When the cyclic adsorbate cyclo[CCCH$_{2}$CH$_{2}$CHCHCH$_{2}$CH] on a Rh(211) slab is calculated with rev-vdW-DF2, the shortest bond from adsorbate C to surface Rh is 2.02 Å and the longest C-C bond length within the adsorbate is 1.54 Å.